Formula; Space group; Case; Functional; Cubic forces at classical thermal displacements percent of harmonic; Four phonon percent of heat carrying phonons scattering; Tunnelling percent of conductivity
Sr2RhF7; P21/c; at 300 K; DFT (r2SCAN); 19; 13; 37
Hf2Pd2GaSb; I-42d; at 300 K; DFT (r2SCAN); 14; 3; 2